Calculated properties

ZnPdTi4 [No. 123] / r2SCAN / critical temperature for superconductivity with Coulomb parameter μ* = 0.10: 0.83 K / critical temperature for superconductivity with Coulomb parameter μ* = 0.16: 0.13 K
BiAgPd2 [No. 225] / r2SCAN / critical temperature for superconductivity with Coulomb parameter μ* = 0.10: 1.2 K / critical temperature for superconductivity with Coulomb parameter μ* = 0.16: 0.53 K